First-principles data

Task: estimate the r2SCAN result for Al2FeLu (No. 63) (element: Fe).
Answer: maximum isomer shift difference Δδ between ⁵⁷Fe sites 0.00 mm/s and ⁵⁷Fe quadrupole splitting 0.47 mm/s